TS3 for Si–O bond cleavage in Si(OH)2F-OSiH3 (SiO2 cluster model) by aqueous OH⁻, 6 further explicit waters, etchant at 1 mol/L, associative path; at this point: 2 H transfers by ωB97M-V/SMD//B3LYP-D4 -> Wiberg index of the scissile Si–O bond to the leaving group 0.67, q_IAO(central Si) 1.90 e, IAO partial charge of the leaving oxygen atom -1.02 e